Within PET-MAD-S 1.6 (machine-learned potential), Hg2RaP2 in No. 164 is found to have a volume per atom of 27 Å^3/atom.
CaSnN2 in P4/nmm was studied in DFT-LDA, where its volume per atom equals 15 Å^3/atom.
Within OFR2, MnFe11Ir4 in Pm-3m (-1.6% biaxial strain in the (001) plane) is found to have a volume per atom of 12 Å^3/atom.
Within PET-OMat-S (machine-learned potential), Ir3Cr in No. 221 (+1.5% uniaxial strain along [111]) is found to have a volume per atom of 14 Å^3/atom.